TaNbMo2C2 (P3m1)
functional: MS-B86bl
density of states N(E) averaged over approximately EF ± 0.4 eV: 0.373 states/eV per atom